| Formula | Space group | Functional | Remark | ΔE_mix vs. Cmmm SiSSe and Cmmm GeSSe [meV per atom] |
|---|---|---|---|---|
| SiGe3S4Se4 | Imm2 | rev-vdW-DF2 | doubtful: it includes the strain energy of another functional's geometry | 1.475 |